Task: estimate the GGA-PBEsol result for rock-salt NbC [Fm-3m].
Answer: bulk modulus 322 GPa
Experiment gives it a bulk modulus of 311 GPa (NaCl type).